DFT results

Formula & Space group & Case & Theory & Remark & Result \\
\hline
In$_8$PAs$_6$Sb & Cm, No. 8 & neutral Sb antisite on the As site (site 5 of 6), cell size N$_{atoms}$ = 32 & hybrid DFT (HSE06) & - & calculated largest eigenvalue gap in the neighborhood of the Fermi level 0.257 eV; calculated HOMO-LUMO gap 0.257 eV \\
H3Fe2O3Cl & R-3m & Cu substituting for Fe (4-fold site), 1 in 8 & HISS & doubtful & calculated largest eigenvalue gap in the neighborhood of the Fermi level 2.359 eV \\
CdZn$_3$S$_3$Te & R3m, No. 160 & neutral Zn interstitial, cell size N$_{atoms}$ = 32 & hybrid DFT (HSE06) & - & calculated largest eigenvalue gap in the neighborhood of the Fermi level 2.403 eV; calculated HOMO-LUMO gap 2.403 eV \\
Ba$_4$O$_3$ & P$\bar{4}$3m, No. 215 & substitutional Se on the O site, 1 out of 12 & Hartree-Fock & doubtful & calculated largest eigenvalue gap in the neighborhood of the Fermi level 4.447 eV \\
Hf$_3$ZrO$_8$ & Amm2, No. 38 & neutral O vacancy (site 4 of 6), cell size N$_{atoms}$ = 24 & GW (G₀W₀@PBEsol) & - & calculated largest eigenvalue gap in the neighborhood of the Fermi level 2.818 eV; calculated HOMO-LUMO gap 2.533 eV \\
In$_2$AlP$_2$As & Cm, No. 8 & neutral O at an interstitial site, cell size N$_{atoms}$ = 36 & r2SCAN+D3(BJ) & - & calculated largest eigenvalue gap in the neighborhood of the Fermi level 1.452 eV; calculated HOMO-LUMO gap 1.452 eV \\
K2NiF4-type dicalcium silicate & - & - & TASK & - & calculated largest eigenvalue gap in the neighborhood of the Fermi level 5.998 eV; calculated HOMO-LUMO gap 5.998 eV \\
Zn$_2$CdTe$_3$ & Cmc2$_1$, No. 36 & substitutional In on the Zn site, with 25% indium & hybrid DFT (HSE06) & - & calculated largest eigenvalue gap in the neighborhood of the Fermi level 1.156 eV; calculated HOMO-LUMO gap 0.000 eV \\
YScN2 & P2/m & neutral Y-on-Sc antisite (site 2 of 2), 24-atom cell & SCAN+rVV10 & - & calculated largest eigenvalue gap in the neighborhood of the Fermi level 0.407 eV; calculated HOMO-LUMO gap 0.407 eV \\
Rb3NiF7 & P4/mbm & - & hybrid DFT (HSE06) & - & calculated largest eigenvalue gap in the neighborhood of the Fermi level 2.864 eV; calculated HOMO-LUMO gap 2.864 eV \\
InAl$_5$P$_4$Sb$_2$ & P1, No. 1 & substitutional As on the P site (site 2 of 4), 1 out of 12 & hybrid DFT (HSE06) & - & calculated largest eigenvalue gap in the neighborhood of the Fermi level 1.244 eV; calculated HOMO-LUMO gap 1.244 eV \\
Sn3GeO8 & Cm & neutral Sn vacancy (site 2 of 3), 36-atom cell & r2SCANh & doubtful & calculated largest eigenvalue gap in the neighborhood of the Fermi level 1.034 eV \\